When the 12 O atoms (those within 4 Å of the defect) at an O vacancy (charge 0; the missing O was bonded to 3 In; nearest metals In at 1.7 Å, In at 2.3 Å, In at 2.5 Å, In at 3.0 Å and In at 3.2 Å) in non-crystalline In-Zn oxide of metal composition In:Zn = 2:1 is calculated with r²SCAN (remark: not checked against measurements; a learned potential made the glass; the structure isn't a minimum in HSE06), the mean O 1s ΔBE (initial state, same atoms, defective minus defect-free) is 0.01 eV. We ran r²SCAN on the 90 O atoms in amorphous In-Ga-Zn oxide (In:Ga:Zn = 5:1:6) (defect-free, quenched sample 7) (remark: not checked against measurements; a learned potential made the glass) and found that its O 1s XPS binding energy shift from the all-O average (initial-state approximation, mean of the 3 sites bonded to 1 Ga and 3 Zn) is 0.52 eV, its O 1s XPS binding energy shift from the all-O average (initial-state approximation, mean of the 3 sites bonded to 2 In and 1 Ga) is 0.02 eV, its average O 1s binding energy of the 4 atoms bound to 2 In, 1 Ga and 1 Zn relative to that of all O atoms (initial-state approximation) is 0.10 eV, its O 1s XPS binding energy shift from the all-O average (initial-state approximation, mean of the 8 sites bonded to 2 In and 1 Zn) is -0.21 eV, its O 1s XPS binding energy shift from the all-O average (initial-state approximation, mean of the 19 sites bonded to 2 In and 2 Zn) is -0.07 eV and its O 1s XPS binding energy shift from the all-O average (initial-state approximation, mean of the 4 sites bonded to 3 In and 1 Ga) is 0.33 eV.